Calculated properties

1. Co-Zn compound CoZn3 [I4/mmm]: DFT-HSE06 (remark: doubtful: a missing or small moment may come from starting with too little spin, or none) ΔHf 0.18 eV atom⁻¹
2. indium rhodium silicide InRh2Si [P4/mmm]: rSCAN ΔHf -0.63 eV atom⁻¹
3. BaHOBr [P63mc]: DFT-HSE06 ΔHf -2.15 eV atom⁻¹
4. TiSiO4 [P2/c]: DFT (LDA) (remark: doubtful: it includes the strain energy of another functional's geometry) ΔHf -3.25 eV atom⁻¹
5. Hf-Pd-Ni-Cu compound HfPdNiCu [Pmmm]: DFT (LDA) ΔHf -0.39 eV atom⁻¹
6. silver copper gold antimonide Ag4CuAu3Sb4 [I-42m]: PBEsol+D3 (remark: doubtful: it includes the strain energy of another functional's geometry) ΔHf 0.04 eV atom⁻¹
7. B4Al2PSb5 [P3m1]: DFT (LDA) ΔHf 0.22 eV atom⁻¹
8. Ta-V-Ga compound TaVGa [Imma]: optB88-vdW (remark: doubtful: it includes the strain energy of another functional's geometry) ΔHf -0.18 eV atom⁻¹
9. Ti-Ag-Zn compound TiAgZn [P-6m2]: SevenNet-0 (machine-learned potential) ΔHf -0.06 eV atom⁻¹
10. Pt5InP [P4/mmm]: DFT (LDA) ΔHf -0.46 eV atom⁻¹
11. ordered Mg0.8Cd0.2S [I-4m2]: DFT (LDA) ΔHf -1.35 eV atom⁻¹
12. BaSrTi2N4 [I-4]: WC (remark: doubtful: it includes the strain energy of another functional's geometry) ΔHf -1.38 eV atom⁻¹